Simulation summary

When the reaction N-H* + MoO2Cl2 → N-MoO2Cl* + HCl at a full inhibitor layer of pinacolborane (bound by HBpin + H* → BC6H12O2* + H2; 1.7 per nm²) on NH2/NH-terminated amorphous Si3N4 (4.3 NH2/nm², 4.3 NH/nm²) (1.16 nm² cell) is calculated with r2SCAN+rVV10 (remark: an unconfirmed saddle; one patch of a glass that a learned potential made; the slab has a lower form), the length of the reacting Mo–N bond in the transition-state structure is 2.10 Å, the length of the reacting N–H bond in the transition-state structure is 1.71 Å, the length of the reacting Mo–Cl bond in the transition-state structure is 2.77 Å and the length of the reacting H–Cl bond in the transition-state structure is 1.38 Å.